First-principles data

Formula  Symmetry  Case  Functional  Remark  Result
a-HfO2 with an OH site density of 6.7 sites/nm²  -  reaction [C6H13S]* + HfCp(NMe2)3 → NMe2* + [C6H13S]Hf(C5H5)(NMe2)2 (HfCp(NMe2)3 = (cyclopentadienyl)tris(dimethylamido)hafnium) at a full inhibitor layer of hexanethiol (bound by HexSH + OH* → C6H13S* + H2O; 4.2 per nm²), 1.19 nm² of surface per supercell  r2SCAN+rVV10  not checked against measurements; in the adsorbed product the ligand only bridges to the surface; one patch of a glass that a learned potential made; other bonds change too  ΔE, separated reactants → adsorbed products 1.93 eV
β-gallium oxide  -  antimony-for-gallium substitution (Sb_Ga), direction-averaged, octahedral Ga position, defect charge +2, N_defect = 1 x 10^20 cm^-3, carrier scattering of phonons omitted  HSE06 (partly with r2SCAN force constants) + T-matrix and Boltzmann transport  the same calculation in r2SCAN missed its lab check on dopants that give free carriers; the defect's scattering is probably a little low; probably a little high, from the phonon mesh  lattice thermal conductivity reduction at 300 K 8.2 %; 300 K thermal resistivity rise due to defects 5.5 m K/kW
a-SiO2 with an OH site density of 4.1 sites/nm²  -  reaction [C4H10O3P]* + Mo(cht)(CO)3 → [C4H10O3P]Mo(cht)(CO)2* + CO (Mo(cht)(CO)3 = tricarbonyl(cycloheptatriene)molybdenum) at a full inhibitor layer of butylphosphonic acid (bound by BuPO3H2 + OH* → PC4H10O3* + H2O; 3.4 per nm²), less one molecule per cell,, 1.45 nm² slab cell, gas phase at 10 Pa  transition-state theory on HSE06-D3(BJ)//r2SCAN+rVV10  not checked against measurements; an unconfirmed saddle; one patch of a glass that a learned potential made; the slab has a lower form; with estimated vibrations  Arrhenius activation energy referenced to the adsorbed state at 250 °C 1.30 eV; lg(k/s⁻¹) for the reaction starting from the adsorbed state, 250 °C 0.7; log k_b (base 10, backward reaction, s⁻¹) at 250 °C 8.3; log10 of the reactive sticking probability at 250 °C -11.4
zincblende GeSi  F-43m  tungsten-for-germanium substitution (W_Ge)  r2SCAN  -  nearest-neighbor W-Si distance (charge state 0) 2.44 Å; off-centre displacement of the W atom at charge 0 0.09 Å; nearest-neighbor W-Si distance (charge state -1) 2.39 Å; off-centre displacement of the W atom at charge -1 0.05 Å
elementary step cyclo[C(CH2CH3)(SiH3)CHCHCHCH]* → C5H4Et* + SiH3* on IrSi(011) (Si termination, cell axes b < a < c)  -  -  rev-vdW-DF2  this method missed its lab check; a much lower path may exist; it probably has a faster way to split; further bonds break past the saddle  transition-state energy relative to the adsorbed reactant 1.40 eV; transition-state energy relative to the gas-phase reactant -0.37 eV
monoclinic zirconia  P21/c  interstitial argon atom (Ar_i), at the energy minimum of the migration path  HSE06  not checked against measurements  lowest eigenvalue of the elastic dipole tensor in charge state 0 (positive for lattice expansion) 11.4 eV; P_2 (q = 0), elastic dipole tensor eigenvalue with P_1 ≤ P_2 ≤ P_3 (positive for expansion) 15.5 eV; P_1 in the 0 charge state (elastic dipole principal values ordered P_1 ≥ P_2 ≥ P_3, positive for dilatation of the crystal) 16.3 eV
gaseous MoCpMe  -  name: (cyclopentadienyl)(methyl)molybdenum  B2GP-PLYP-D3(BJ)//ωB97X-D3(BJ)  not checked against measurements  first vertical ionization energy 6.39 eV; adiabatic ionization potential 6.18 eV; EA_ad 0.64 eV; first VDE of the corresponding monoanion 0.91 eV
hydroxylated α-Al2O3(0001) (15.3 bridging OH/nm²)  -  ordered monolayer of the silanetriol C8H20O3Si (O-H* + R-Si(OH)3 → O-Si(OH)2R* + H2O, R = octyl), molecular coverage 5.11 nm⁻², 1 per periodic cell  rev-vdW-DF2  this kind of calculation missed its lab check; the silanes aren't cross-linked  monolayer thickness (top atom of the uncoated surface to top atom of the molecules, excluding H) 12.3 Å